DFT results

With r2SCAN+rVV10, we obtain for RbRhIrSb2 (space group I-4m2) a formation enthalpy of -0.44 eV/atom.
Calculations on Na2USb2S6 (space group C2/m) with r2SCAN+rVV10 yield a formation enthalpy of -1.03 eV/atom.